Computed values

We ran EAM (force field) on the (100) surface of Ti2Ni2Al (P4/mbm) (13.4 Å film) and found that its specific surface energy is 1.38 J/m^2.